DFT results

- AlGa₂InSe₆ (R3, #146): PBE+D3(BJ) (remark: doubtful) density of states N(E) averaged over approximately EF ± 0.2 eV 0.014 states/eV per atom
- Ru₅Nb₃MoTi (Pm, #6), uniaxial strain ε = +1% along [100]: r²SCAN density of states N(E) averaged over approximately EF ± 0.2 eV 0.641 states/eV per atom
- SnCu₃ (P-6m2, #187): GGA-PBE density of states N(E) averaged over approximately EF ± 0.2 eV 0.378 states/eV per atom
- body-centered cubic Nb: GGA-PBEsol density of states N(E) averaged over approximately EF ± 0.2 eV 1.481 states/eV per atom, avg. Fermi velocity vF 5.775 10⁵ m/s
- AlCrNbC (P-6m2, #187), (11-20)-plane biaxial strain: +0.8%: MS2 density of states N(E) averaged over approximately EF ± 0.2 eV 0.556 states/eV per atom
- ordered Hf₀.₂Ti₀.₈N (I4/m, #87), uniaxial strain ε = +1% along [001]: r²SCAN density of states N(E) averaged over approximately EF ± 0.2 eV 0.415 states/eV per atom, ΔE vs. the undeformed cell 1.565 meV atom⁻¹, uniaxial stress (+ tensile, − compressive) 5.361 GPa
- ReWO₆ (P4/mmm, #123), (110)-plane biaxial strain: -1.5%: GGA-PBE density of states N(E) averaged over approximately EF ± 0.2 eV 0.165 states/eV per atom, avg. in-plane stress (+ = tension) -6.860 GPa
- ZnSn₂MgO₄ (Pmmm, #47), at the lattice parameters of MgCu₂ZnO₄: GGA-PBEsol density of states N(E) averaged over approximately EF ± 0.2 eV 0.287 states/eV per atom